According to DFT-PBEsol, BaNa₂S₂ (I4/mmm, tetragonal) (remark: doubtful: two programs disagree under PBEsol) has a Hill-averaged Poisson ratio of 0.326. At the DFT-HSE06 level, Ta3Ni (Pm-3n) shows a Hill-averaged Poisson ratio of 0.294, a longitudinal sound speed in the polycrystalline material of 4.788 km/s, an aggregate shear-wave velocity V_S of 2.585 km/s and a Debye temperature from elastic wave velocities of 339.1 K. At the DFT-r2SCAN level, PdPtFe₂ (Cmmm, orthorhombic) shows a Hill-averaged Poisson ratio of 0.317, a longitudinal sound speed in the polycrystalline material of 4.984 km/s, an aggregate shear-wave velocity V_S of 2.582 km/s and a Debye temperature from elastic wave velocities of 358.6 K. According to DFT-PBEsol, La₂Gd₂O₃N (Pm, monoclinic) has a Hill-averaged Poisson ratio of 0.255, a longitudinal sound speed in the polycrystalline material of 5.441 km/s, an aggregate shear-wave velocity V_S of 3.120 km/s and a Debye temperature from elastic wave velocities of 413.6 K. According to DFT-PBEsol, Cu₄AgNb (F4̄3m, cubic) has a Hill-averaged Poisson ratio of 0.306, a longitudinal sound speed in the polycrystalline material of 5.404 km/s, an aggregate shear-wave velocity V_S of 2.858 km/s and a Debye temperature from elastic wave velocities of 403.7 K. In the lab, Cu3AsSe4 (I-42m) shows a longitudinal speed of sound of 3.5 km/s (298 K, ultrasound) and a transverse speed of sound of 2.1 km/s (298 K, ultrasound). In the lab, Cu3AsSe4 (sphalerite, F-43m) shows a Debye temperature of 169 K. According to PET-OMat-S (machine-learned potential), Cu₃AsSe₄ (P4̄3m, cubic) has a Hill-averaged Poisson ratio of 0.380, a longitudinal sound speed in the polycrystalline material of 3.979 km/s, an aggregate shear-wave velocity V_S of 1.749 km/s and a Debye temperature from elastic wave velocities of 209.4 K. At the DFT-PBEsol level, SrH₂ (strontium dihydride) (Fm3̄m, cubic) shows a Hill-averaged Poisson ratio of 0.226, a longitudinal sound speed in the polycrystalline material of 4.865 km/s, an aggregate shear-wave velocity V_S of 2.896 km/s and a Debye temperature from elastic wave velocities of 376.8 K. According to SOGGA, LiBa2RuO6 (Fm-3m) has a Hill-averaged Poisson ratio of 0.277, a longitudinal sound speed in the polycrystalline material of 5.178 km/s, an aggregate shear-wave velocity V_S of 2.877 km/s and a Debye temperature from elastic wave velocities of 410.3 K. According to vdW-DF3-opt1, Cu₇Te (Fm3̄m, cubic) has a Hill-averaged Poisson ratio of 0.403, a longitudinal sound speed in the polycrystalline material of 4.341 km/s, an aggregate shear-wave velocity V_S of 1.750 km/s and a Debye temperature from elastic wave velocities of 250.6 K. According to DFT-PBEsol, InAl₂Fe₂Mn (I4/mmm, tetragonal) has a Hill-averaged Poisson ratio of 0.308, a longitudinal sound speed in the polycrystalline material of 5.415 km/s, an aggregate shear-wave velocity V_S of 2.853 km/s and a Debye temperature from elastic wave velocities of 402.2 K. According to DFT-PBEsol, MnVRb₂F₆ (Fm3̄m, cubic) has a Hill-averaged Poisson ratio of 0.312, a longitudinal sound speed in the polycrystalline material of 5.071 km/s, an aggregate shear-wave velocity V_S of 2.649 km/s and a Debye temperature from elastic wave velocities of 361.7 K. According to PET-OMAD-S (machine-learned potential), GaTi₃C (Pm3̄m, cubic) has a Hill-averaged Poisson ratio of 0.269, a longitudinal sound speed in the polycrystalline material of 6.887 km/s, an aggregate shear-wave velocity V_S of 3.871 km/s and a Debye temperature from elastic wave velocities of 532.6 K. At the DFT-PBEsol level, GaPtYSc (Amm2, orthorhombic) shows a Hill-averaged Poisson ratio of 0.337, a longitudinal sound speed in the polycrystalline material of 4.073 km/s, an aggregate shear-wave velocity V_S of 2.022 km/s and a Debye temperature from elastic wave velocities of 247.0 K. At the DFT-PBEsol level, pyrite-type PtP2 (Pa-3) shows a Hill-averaged Poisson ratio of 0.237, a longitudinal sound speed in the polycrystalline material of 6.272 km/s, an aggregate shear-wave velocity V_S of 3.680 km/s and a Debye temperature from elastic wave velocities of 488.4 K. At the DFT-HSE06 level, ZnRa₂TeO₆ (Fm3̄m, cubic) shows a Hill-averaged Poisson ratio of 0.358. At the rVV10 level, Cr₂TaS₆ (C2/m, monoclinic) shows a Hill-averaged Poisson ratio of 0.251.